Calculated properties

TiPtS₂Se₂ in P3̄m1, #164, at 3 GPa; rVV10; volume: 19.7 Å3/atom
HgHfF₆ in R3̄, #148; r2SCAN0; calculated minimum direct band gap: 7.660 eV
Ba₂ZrNbO₆ in Fm3̄m, #225, at 2 GPa; SevenNet-0 (machine-learned potential); volume: 14.7 Å3/atom
Mg₂TaPt₃ in P4/mmm, #123; hybrid DFT (HSE06); lowest zone-center optical phonon frequency (negative if imaginary): 60.59 cm⁻¹
Cu6SnWSeS7 in R3m; DFT (PBEsol); compression modulus: 64 GPa
ordered Sc₀.₅Ga₀.₅N in R3m, #160, on the lattice of ScAlN2; HSE06+BSE; refractive index at λ = 589 nm from the Bethe–Salpeter equation: 2.546
ordered Hg₀.₁₂₅Zn₀.₈₇₅S₀.₇₅Te₀.₂₅ in P3m1, #156; GW (G₀W₀@r2SCAN); calculated minimum direct band gap: 1.170 eV
SrP₂O₆ in P3̄1m, #162; PET-MAD-S 1.6 (machine-learned potential); Hill shear modulus: 87.70 GPa; polycrystalline Young's modulus (Hill): 221.2 GPa; elastic tensor component C11: 391.1 GPa; elastic tensor component C12: 111.1 GPa; elastic tensor component C13: 61.32 GPa; elastic tensor component C33: 214.1 GPa
MgAuCu₂ in I4/mmm, #139; DFT (LDA); electronic density of states near the Fermi level (within about 0.2 eV): 0.289 states/eV per atom; ⟨v_F⟩: 11.00 10⁵ m/s
PrPdSn in P-62m; PBEsol+U+SOC; calculated E_gap: 0.00 eV
TaTiMoS₆ in P3m1, #156; HSE06+D3(BJ); volume: 17.5 Å3/atom
TiNb₅N₃ in Cm, #8; DFT (r2SCAN); density: 7.728 g/cm^3; mean nearest-neighbour distance: 2.131 Å; lattice parameter a: 5.254 Å; b-axis lattice constant: 9.191 Å; lattice constant c: 4.935 Å; interaxial angle β in the conventional cell: 91.15 deg
InGa4P3As2 in R3m; r2SCAN+rVV10; CBM effective mass: 0.16 mₑ
CdSb₂ in Pna2₁, #33; DFT (LDA); volume: 34.2 Å3/atom
GaAsS4 in I-4, at 4.5 GPa; DFT (r2SCAN); static dielectric constant κ: 9.5
cubic BaMoO₃, -1% uniaxial strain along [001]; OFR2; volume: 13.0 Å3/atom
ZnTiF₆ in Fm3̄m, #225; PBEsol+U (remark: without LO-TO splitting); ω_max(Γ): 679 cm⁻¹
Pd in Fm3̄m, #225, +3.6% uniaxial strain along [110], other dimensions held; AM05; electronic density of states near the Fermi level (within about 0.2 eV): 2.244 states/eV per atom; ⟨v_F⟩: 2.899 10⁵ m/s; direction-averaged Drude plasma frequency: 7.293 eV; product of resistivity and electron mean free path, averaged over directions: 4.190 10⁻¹⁶ Ω m²; elastic strain energy: 14.89 meV/atom; σ (uniaxial, tension positive): 8.531 GPa [experimental value: unstrained Pd (Fm-3m): plasma energy = 6.5 eV (crystalline, Drude fit)]
ordered ZrTa₀.₅Nb₂.₅Se₆ in P1, #1; DFT (PBEsol) (remark: without LO-TO splitting); ω_max(Γ): 271 cm⁻¹
tetragonal ZrO₂; DD-r2SCANH; calculated minimum direct band gap: 6.306 eV [experimental value: ZrO2 (tetragonal, P42/nmc): smallest direct gap = 5.87 eV (film, nanostructure, 5 nm layers in Al2O3 nanolaminate, Al2O3 absorption subtracted, optical transmission and reflection)]
Ni₄MgSb in C2/m, #12; DFT (LDA); volume: 12.5 Å3/atom
ordered K₀.₅Li₂.₅Bi in P3m1, #156; DFT (PBEsol); enthalpy of formation: -0.49 eV/atom
ordered MgS₀.₂Se₀.₈ in I4/mmm, #139, +1.5% biaxial strain in the (001) plane, other dimensions held; BLYP; calculated minimum direct band gap: 1.978 eV
ordered KNaSe₀.₅Te₀.₅ in P4mm, #99; WC (remark: doubtful: it includes the strain energy of another functional's geometry); enthalpy of formation: -1.03 eV/atom